Computed values

With optB86b-vdW, we obtain for a bilayer of α-In2Se3-type In2S3 (fourfold side up) on α-In2Se3-type In2S3 (fourfold side down) in AbBcA AcBbA stacking (under 8 GPa of vertical compressive stress, atomic planes lettered upward, capitals mark anions) (remark: not checked against measurements; a layer's own planes slip at some shifts, so it may keep its form only by symmetry) an energy (enthalpy) relative to AbBcA BaCcB stacking of 604.14 meV per unit cell and an interlayer separation measured between the facing planes of atoms of 3.045 Å.